compound; symmetry; system; functional; density of states within about 0.2 eV of the Fermi level [states/eV per atom]
orthorhombic MoZrGeSi3; Amm2, no. 38; uniaxial [100] strain of -2.25%, laterally clamped; PBE; 0.389